TiBr$_{4}$* → TiBr$_{3}$* + Br* on Si-terminated C54-TiSi$_{2}$(111) (8.8 preadsorbed Si/nm²) (cell cross-section 1.36 nm^2) was studied in rev-vdW-DF2 (remark: this method missed its lab check on clean surfaces' barriers), where its activation barrier from the adsorbed reactant equals 0.30 eV, its energy of the transition state relative to the gas-phase reactant equals -0.38 eV and its energy of the transition state less that on the clean surface, both relative to the gas equals 0.40 eV.
Within ωB97X-D3(BJ), the oxidative addition W(CO)$_{5}$(g) + CH$_{4}$(g) → WH(CH$_{3}$)(CO)$_{5}$(g) is found to have a reaction entropy at 298 K and 1 bar of -125.1 J/(mol K) and a zero-point contribution to the reaction enthalpy of -3.6 kJ/mol.
Within r²SCAN+rVV10, the reaction Si-O + HBr → Si-Br + H-O of one molecule with one Si-O bond in carbon-doped oxide (SiCOH) with one CH3 per Si (amorphous Si$_{22}$C$_{22}$O$_{33}$H$_{66}$ model) (attack on Si bonded to 3 O and 1 C, cleaving one typical 1.63 Å bond to O that bridges 2 Si at 130°) (remark: the glass is a bond-switching model; rough, as the saddle's unstable mode wasn't resolved) is found to have a zero-point correction to the transition-state energy (relative to the free gas and the empty glass) of 0.13 eV.
The reaction SiH2Cl2(g) → SiHCl2* + H* (dissociative adsorption) at two bonded surface atoms (bare Ge and bare Ge) on otherwise H-covered Si(110) (1.25 nm² cell) was studied in HSE06-D3(BJ)//r²SCAN+rVV10 with a ωB97M-V cluster correction (remark: r2SCAN+rVV10 missed its lab check on barriers), where its activation barrier (from the adsorbed state) equals 0.80 eV, its transition-state energy (relative to the separated reactants) equals 0.32 eV, its reverse barrier equals 2.28 eV and its overall barrier (largest rise from any state to a later one) equals 0.80 eV.
F on O's site in rutile TiO2 (P42/mnm) (charge 0, spin 1/2, about Cs symmetry, nucleus: Ti with 6 O at 1.92 to 2.00 Å, 3.5 Å from the atom with the most spin) was studied in DD-PBE0 on HSE06 geometries (remark: not checked against measurements), where its quadrupole coupling eQVzz/h of ⁴⁷Ti equals -12.6 MHz.
A Zn atom (bonded to 5 O and 1 H; to 5 O without the defect; 1.80 Å from the defect) at interstitial H (charge -1; as H on metal; nearest metals Ga at 1.6 Å, Zn at 1.8 Å, Zn at 2.8 Å, Ga at 2.9 Å and Ga at 2.9 Å) in amorphous Ga-Zn oxide (Ga:Zn = 1:2) was studied in r2SCAN meta-GGA (remark: not checked against measurements; a learned potential made the glass; usually not the lowest form at this charge; without the cell's charged background, about 0.2 eV higher per unit of positive charge; with the core hole its sign may differ), where its initial-state Zn 1s binding-energy shift (relative to its element's mean in the defect-free film) equals -0.13 eV and its initial-state Zn 1s binding-energy shift (relative to the same atom without the defect) equals 0.26 eV.
zinc blende GaN doped with Ge on 18.8% of cation sites, charge-compensated by cation vacancies on 6.25% of cation sites (unstressed, disorder represented by a single Ga$_{36}$Ge$_{9}$N$_{48}$ quasirandom cell) was studied in HSE06 on r²SCAN+rVV10 geometries (remark: not checked against measurements), where its energy relative to the wurtzite phase equals 33.6 meV per formula unit.
Within PBEsol on HSE06 geometries, As on Si's site next to interstitial O in 4H-SiC (P63mc) (4H polytype, charge 0, spin 1/2, on the quasi-cubic site of Si, about C1 symmetry, nucleus: Si with 4 C at 1.88 to 1.89 Å, 2.73 Å from the atom with the most spin) (remark: this charge is never the stable one; probably depends on the cell's size; rough, as it's sensitive to the k-mesh; the isotropic part lacks core polarization) is found to have an isotropic ²⁹Si hyperfine coupling a of -31.0 MHz and an axial ²⁹Si hyperfine coupling b (A∥ = a + 2b) of -1.60 MHz.
Within optB88-vdW//rev-vdW-DF2, CH$_{2}$C(O)CHC(C)O* on Mo(321) (remark: the same calculation in rev-vdW-DF2 missed its lab check) is found to have a formation energy (against CH4(g), H2O(g) and H2(g)) of 2.60 eV.
the gas-phase reaction Al(iPr)3 → Al(iPr)2 + iPr was studied in ωB97M(2)//PBE0-D3(BJ) (remark: not checked against measurements), where its bond dissociation enthalpy at 298 K equals 302.1 kJ/mol.
Within HISS, Re in an interstitial position in diamond cubic Si (#227) (spin magnetic moments of 0 and 1 μB in charge states +1 and 0, respectively) (remark: from an extrapolated curve; such barriers missed their lab check, and real ones can be far lower) is found to have a classical capture barrier from the configuration-coordinate curves (electron capture at charge +1) of 1.88 eV.
Within ωB97M-V//ωB97X-D3(BJ), the gas-phase dissociation AlMe(CF3) → AlMe + CF3 (remark: not checked against measurements) is found to have a bond dissociation energy at 0 K of 1.80 eV.
A C atom (in C6H16NSi; bonded to H, N and 2 C; one of 2 alike) of reacted SiH3(NiPr2) (split into C6H16NSi (on Co and Si) and H (on Co and Si)) on bare CoSi2(111), ending in a Si-Co-Si trilayer (coverage 0.91 per nm²) was studied in PBEsol ΔSCF on r²SCAN+rVV10 geometries (remark: not checked against measurements; other products may be lower), where its core-level C 1s binding-energy shift (relative to C bonded to H, N and 2 C in gaseous SiH3(NiPr2), after adding the adsorbate-free surface's work function) equals -0.78 eV.
Within HSE06 on r²SCAN geometries, a Ga atom (neighbours O at 1.89, 1.91, 1.93 and 2.05 Å; nearest metal Ga at 2.86 Å; 1.9 Å from the defect) with the most spin in its sphere at an O vacancy holding one H (charge 0; as H on metal; the missing O was bonded to 3 In and 1 Zn; nearest metals In at 1.9 Å, Ga at 1.9 Å, In at 2.5 Å, In at 3.0 Å and Zn at 3.0 Å) in amorphous In-Ga-Zn oxide (In:Ga:Zn = 4:1:1) (remark: a learned potential made the glass; the structure isn't a minimum in HSE06; it may ionize in a larger cell; this form is never the stable one in HSE06) is found to have a net s spin on the atom (in its PAW sphere) of 0.060 electrons, a net p spin on the atom (in its PAW sphere) of 0.079 electrons and a net d spin on the atom (in its PAW sphere) of 0.011 electrons.
Within HISS, an O vacancy with added H near the interface of amorphous HfO2 on amorphous InGaZn4O7 (0.1 Å into the amorphous InGaZn4O7 from interface 2) (remark: one site in one model; a lower structure may be missing; the passivant doesn't stay bonded at the defect; includes a wider rearrangement of the stack; its depth differs with its charge; not checked against measurements) is found to have a binding energy (positive if bound) relative to a free H atom (Fermi level at the VBM of amorphous InGaZn4O7) of 6.18 eV, a binding energy (positive if bound) relative to a free H atom (Fermi level at mid-gap of amorphous InGaZn4O7) of 4.48 eV and a binding energy (positive if bound) relative to a free H atom (Fermi level at the CBM of amorphous InGaZn4O7) of 2.79 eV.
Within HISS, interstitial H near the Al$_{2}$O$_{3}$/Si(001) interface (7.9 Å into the Si from interface 2, the lower (001) face of Si against Al2O3, bonded to 2 Si at charge +1, bonded to 1 Si at charge -1) (remark: one site in one model; a metastable level in HSE06; the same calculation in HSE06 missed its lab check) is found to have a transition level above valence band of Si (+1/0) of 1.08 eV and a transition level above valence band of Si (0/-1) of 1.02 eV.
Within TASK on r²SCAN geometries, Si$_{3}$Ge (space group P-4m2) in which Ga replaces 2.08% of the Si atoms (7.5×10²⁰ cm⁻³) (ordered alloy, periodic array of neutral dopants, site beside 2 Si and 2 Ge, at the undoped r2SCAN lattice, site symmetry mm2, no spin-orbit coupling) (remark: not checked against measurements; another form is close in energy, and other methods may prefer it) is found to have an energy of the conduction valley at 0.33 of the way from Γ to Z relative to the band edge (undoped host) of 0.254 eV and a change on doping in the energy of the conduction valley at 0.33 of the way from Γ to Z relative to the band edge of -0.001 eV.
Within PBE0-D3(BJ)//ωB97X-D3(BJ), the gas-phase electron-impact dissociative ionization e + SiF$_{2}$(NH$_{2}$) → SiF(NH$_{2}$)⁺ + F + 2e (remark: not checked against measurements) is found to have a thermochemical threshold energy at 0 K of 13.72 eV.
A H–N defect pair (H$_\text{i}$–N$_\text{i}$) in m-HfO$_{2}$ (spin magnetic moments of 0 and 1 μB in charge states 0 and -1, respectively) was studied in DD-r²SCAN (remark: a lower electronic state was found; one charge is never the lowest (negative U); the host also self-traps holes; such barriers missed their lab check, and real ones can be far lower), where its classical capture barrier from the configuration-coordinate curves (hole capture at charge -1) equals 0.35 eV.
Sb on B's site in cubic BAs (F-43m) (charge +2) was studied in r2SCAN meta-GGA (remark: such values missed their lab check), where its initial-state As 3d binding-energy shift from the perfect crystal (mean over 4 atoms 2.5 Å from the defect's centre) equals 1.40 eV.
CH$_{2}$CC* on Ir(211) was studied in r²SCAN+rVV10//rev-vdW-DF2 (remark: the same calculation in rev-vdW-DF2 missed its lab check), where its formation energy (against CH4(g) and H2(g)) equals 2.52 eV.
Within HSE06 hybrid DFT, a vacancy of Mo beside O on S's site in free-standing monolayer 2H-MoS2 (remark: not checked against measurements) is found to have a binding energy (positive if they attract) (between neutral defects) of 0.44 eV.
H in an interstitial position in A-type La$_{2}$O$_{3}$ (charge +1, Cs symmetry, local vibrational mode: the 3rd highest of 3, a bend or wag of H across its bond to O) was studied in PBEsol at r²SCAN's lattice (remark: its lab check passed, but had no case like this; the structure may be metastable in r2SCAN; may lie within the host's longitudinal optical band), where its harmonic wavenumber equals 638 cm-1.
Within r²SCAN+rVV10, atomic fluorine adsorbate on unpassivated GaAs(110) (θ = 0.74 nm⁻²) is found to have a deformation energy of the surface of 0.96 eV, an interaction energy of the deformed adsorbate and surface of -4.74 eV, a nonlocal dispersion term of the adsorption energy of -0.05 eV, a zero-point energy change on adsorption of 0.05 eV and a highest harmonic wavenumber of the adsorbate of 622 cm-1.